## MgZn2O3 in P3m1, neutral O interstitial, 36-atom cell, from the pure elements
SevenNet-l3i5 (machine-learned potential) results
formation energy: 1.7 eV

## ordered Ge$_{0.25}$Si$_{0.75}$O$_{2}$ in Pmmm, neutral O self-interstitial (O$_\text{i}$), 36-atom cell, chemical potentials of the pure elements
GGA-PBE results
remark: doubtful: it includes the strain energy of another functional's geometry
formation energy: 4.7 eV

## ordered PbSe$_{0.5}$Te$_{0.5}$ in P1, neutral antisite Pb on the Se sublattice (PbSe) (site 2 of 3), 24-atom cell, chemical potentials of the pure elements
GGA-PBEsol results
remark: doubtful
formation energy: 2.6 eV

## rock-salt YN in Fm-3m, neutral H interstitial, 32-atom cell, N-rich
MACE-MPA-0 (machine-learned potential) results
formation energy: 0.3 eV

## Mo$_{2}$WSi$_{6}$ in C222, neutral vacancy on the Mo sublattice (VMo), 36-atom cell, chemical potentials of the pure elements
PET-OMat-S (machine-learned potential) results
formation energy: 2.9 eV

## β-Ge$_{3}$N$_{4}$ in P6$_{3}$/m, neutral vacancy on the Ge sublattice (VGe), 42-atom supercell, Ge-rich conditions
GGA-PBE results
formation energy: 8.8 eV

## Zr$_{2}$CSn MAX phase in P6$_{3}$/mmc, neutral vacancy on the C sublattice (VC), 32-atom cell, chemical potentials of the pure elements
GGA-PBEsol results
formation energy: 3.1 eV

## Ni$_{3}$Pt$_{3}$Fe$_{2}$ in Pmm2, neutral vacancy on the Fe sublattice (VFe) (site 2 of 2), 32-atom cell, chemical potentials of the pure elements
SevenNet-0 (machine-learned potential) results
formation energy: 1.2 eV

## ordered Ge$_{0.9}$Si$_{0.1}$ in R3m, neutral vacancy on the Ge sublattice (VGe) (site 1 of 9), 30-atom supercell, Si-rich conditions
rSCAN results
remark: doubtful: it includes the strain energy of another functional's geometry
formation energy: 2.9 eV

## Pt in Fm$\bar{3}$m, neutral N in an interstitial position (N$_\text{i}$), 27-atom cell, chemical potentials of the pure elements
GGA-PBEsol results
formation energy: 2.4 eV

## IrLaSi$_{3}$ in I4mm, neutral vacancy on the Si sublattice (VSi) (5-fold site), 25-atom cell, chemical potentials of the pure elements
PET-MAD-S 1.6 (machine-learned potential) results
formation energy: 1.8 eV

## Zn$_{2}$CdS$_{2}$Se in I$\bar{4}$m2, neutral vacancy on the Cd sublattice (VCd), 30-atom cell, chemical potentials of the pure elements
r²SCAN results
formation energy: 4.1 eV

## Al$_{2}$ZnO$_{4}$ spinel, neutral vacancy on the Zn sublattice (VZn), 28-atom cell, chemical potentials of the pure elements
GGA-PBE results
formation energy: 6.1 eV

## ordered Al$_{0.5}$Ga$_{0.5}$BP$_{2}$ in P3m1, neutral antisite B on the P sublattice (BP) (site 2 of 4), 32-atom cell, chemical potentials of the pure elements
RPBE results
remark: doubtful: it includes the strain energy of another functional's geometry
formation energy: 1.1 eV

## ordered Ge$_{0.125}$Si$_{0.875}$ in P$\bar{4}$3m, neutral Li in an interstitial position (Li$_\text{i}$), 32-atom supercell, Si-rich conditions
GGA-PBE results
remark: doubtful: it includes the strain energy of another functional's geometry
formation energy: 0.4 eV

## Ta2Si in Fm-3m, neutral Ta vacancy, 24-atom cell, Si-rich
PET-OMAD-S (machine-learned potential) results
formation energy: 1.5 eV

## cubic Laves phase Mo$_{2}$Zr, neutral vacancy on the Zr sublattice (VZr), 24-atom supercell, Mo-rich conditions
r²SCAN+rVV10 results
remark: doubtful: it includes the strain energy of another functional's geometry
formation energy: 5.6 eV

## BiSbSeTe2, neutral Te vacancy (next to 2 Bi and 1 Sb) in a sheet, 20-atom cell, from the pure elements
GGA-PBEsol results
formation energy: 1.3 eV

## Si in I-43m, neutral F interstitial, 46-atom cell, from the pure elements
DFT-LDA results
formation energy: -2.5 eV

## zinc-blende Si$_{0.5}$Ge$_{0.5}$ in F$\bar{4}$3m, neutral antisite Ge on the Si sublattice (GeSi), 32-atom supercell, Ge-rich conditions
PET-OMat-S (machine-learned potential) results
formation energy: 0.0 eV

## ordered PtGe$_{0.5}$Si$_{0.5}$ in Pmc2$_{1}$, neutral vacancy on the Ge sublattice (VGe), 32-atom cell, chemical potentials of the pure elements
GGA-PBEsol results
formation energy: 1.0 eV

## ordered In$_{0.2}$Ga$_{0.4}$Al$_{0.4}$N in R3m, neutral vacancy on the N sublattice (VN) (site 3 of 5), 30-atom cell, chemical potentials of the pure elements
MACE-MPA-0 (machine-learned potential) results
formation energy: 3.5 eV

## Hf2Nb3WN6 in P3m1, neutral W vacancy, 48-atom cell, from the pure elements
GGA-PBE results
formation energy: -0.9 eV

## ThRu2Ge2 in I4/mmm, neutral Ru vacancy, 25-atom cell, from the pure elements
PET-OMat-S (machine-learned potential) results
formation energy: 1.2 eV